DFT results

With r2SCAN meta-GGA, we obtain for orthorhombic O6Sc3Y in Ibca, No. 73 a self-trapping energy for holes of 0.584 eV and a self-trapped hole level depth of 1.69 eV. Calculations on rhombohedral O6RhSc3(11-23) in R-3, No. 148 with r2SCAN meta-GGA (remark: may be polar) yield an E_surf of 1.63 J m⁻². Calculations on tetragonal Ca5Si3(112) in I4/mcm, No. 140 with r2SCAN meta-GGA yield a work function φ of 2.26 eV. Calculations on orthorhombic InScTe3 in Cmc21, No. 36 with HSE06 hybrid DFT yield a calculated E_g^dir of 1.27 eV and a calculated fundamental gap including spin–orbit effects of 0.87 eV.